DFT results

Compound & Space group & Case & Theory & Remark & Result \\
\hline
TaZnB$_4$ & Pmmm & boron-site carbon ($\mathrm{C_{B}}$) (site 2 of 2), 3.12% C substitution & DFT (PBE) & - & density of states within about 0.4 eV of the Fermi level 0.179 states/eV per atom \\
TiSi2TaC4 & P3m1 & Al substituting for Si (site 1 of 2), 25% Al & DFT (r2SCAN) & - & density of states within about 0.4 eV of the Fermi level 0.279 states/eV per atom \\
MgCu2-type SrAl2 & Fd-3m & neutral Sr vacancy, 48-atom cell & vdW-DF-cx & doubtful: the average over energy may be far from the value at the Fermi level itself, and can even change the other way & density of states within about 0.4 eV of the Fermi level 0.553 states/eV per atom \\
ZrTiN$_2$ & P3m1 & zirconium-site hafnium ($\mathrm{Hf_{Zr}}$), substituted fraction x = 1/9 & DFT (PBE) & - & density of states within about 0.4 eV of the Fermi level 0.292 states/eV per atom \\
IrRhCu$_6$ & P$\bar{6}$m2 & neutral rhodium on the copper site ($\mathrm{Rh_{Cu}}$) (site 1 of 2), supercell of 24 atoms & DFT (PBEsol) & - & density of states within about 0.4 eV of the Fermi level 0.902 states/eV per atom \\
FeCoPtNi & Pmmm & - & DFT-LDA & - & density of states within about 0.4 eV of the Fermi level 0.916 states/eV per atom; spin polarisation near the Fermi level -35.76 %; largest spin moment on one atom 2.855 μB \\
TiAl & P-6m2 & neutral Al-on-Ti antisite, 36-atom cell & revTPSS & - & density of states within about 0.4 eV of the Fermi level 0.930 states/eV per atom \\
TaNb$_2$WO$_8$ & Cmm2 & niobium-site antimony ($\mathrm{Sb_{Nb}}$) (site 2 of 2), 25% Sb substitution & DFT (PBE) & - & density of states within about 0.4 eV of the Fermi level 0.354 states/eV per atom \\